First-principles data

MnAg3Se4 (I-42m, #121), Mo replacing Mn (Mo(Mn)), 1 out of 4; r²SCAN; a 5.971 Å; lattice parameter c 11.42 Å; avg. dopant–NN distance (4 neighbors) 2.345 Å; volume change per atom 1.127 %
wurtzite-stannite copper cadmium germanium sulfide, Ga replacing Cd (Ga(Cd)), 1 out of 4; r²SCAN; a 7.746 Å; cell length b 6.509 Å; lattice parameter c 6.248 Å; avg. dopant–NN distance (4 neighbors) 2.334 Å; volume change per atom -0.516 %
Cu6InSn (P-6m2, #187), Ni replacing Cu (Ni(Cu)) (site 2 of 2), 1 out of 18; r²SCAN; a 5.470 Å; lattice parameter c 4.295 Å; avg. dopant–NN distance (12 neighbors) 2.673 Å; volume change per atom -0.642 %
aluminum titanate (Cmc2_1, #36); r²SCAN; a 3.625 Å; cell length b 9.445 Å; lattice parameter c 9.525 Å
Ca2PdAu, (110) film, about 10 Å thick; PBEsol; a 4.980 Å; cell length b 7.043 Å; mean NN distance 2.902 Å; distance between the outermost atomic planes 7.728 Å
L10 VIr, Ru replacing Ir (Ru(Ir)), 1 out of 16; r²SCAN; a 2.744 Å; lattice parameter c 3.623 Å; volume change per atom -0.043 %
MoCuAl4 (P4/mmm), V substituting for Mo, 1 in 4; r²SCAN; a 3.959 Å; lattice parameter c 6.555 Å; avg. dopant–NN distance (8 neighbors) 2.677 Å; volume change per atom 0.637 %
PdPtSn (P-62m, #189); r²SCAN; a 7.292 Å; lattice parameter c 3.396 Å
bismuth monoiodide (P-1, #2); r2SCAN+D3(BJ); a 4.377 Å; cell length b 7.666 Å; lattice parameter c 20.28 Å
tin carbide (R-3m, #166), Sb replacing Sn (Sb(Sn)), 1 out of 14; r²SCAN; a 3.553 Å; lattice parameter c 18.35 Å; avg. dopant–NN distance (3 neighbors) 2.232 Å; volume change per atom 0.225 %
HfTi5NbN7 (Imm2, #44); r²SCAN; a 3.036 Å; cell length b 4.317 Å; lattice parameter c 21.38 Å
plattnerite (lead dioxide), Cu replacing Pb (Cu(Pb)), 1 out of 8; r²SCAN; a 4.967 Å; lattice parameter c 3.309 Å; avg. dopant–NN distance (6 neighbors) 1.979 Å; volume change per atom -3.529 %
Zn4S3Se (Pmc21), B substituting for Zn (site 2 of 4), 1 in 16; r²SCAN; a 3.841 Å; cell length b 6.664 Å; lattice parameter c 12.41 Å; avg. dopant–NN distance (4 neighbors) 2.010 Å; volume change per atom -2.389 %
Cd2Hg3S3Se2 (Imm2, #44); HSE06; a 4.256 Å; cell length b 4.255 Å; lattice parameter c 29.97 Å; density 6.613 g/cc; mean NN distance 2.583 Å; min. internuclear distance 2.559 Å
PbCdSn2Se4 (P2/m), Br substituting for Se (next to 1 Cd, 2 Pb and 3 Sn), 1 in 16; r²SCAN (remark: doubtful: the cells may differ in a second way, such as a distortion that only some of them made, so their differences needn't come from the stated change); a 7.354 Å; cell length b 4.308 Å; lattice parameter c 7.406 Å; avg. dopant–NN distance (6 neighbors) 3.173 Å; volume change per atom 2.874 %
NbCo5 (C2/c, #15); PBEsol; a 7.592 Å; cell length b 4.383 Å; lattice parameter c 8.563 Å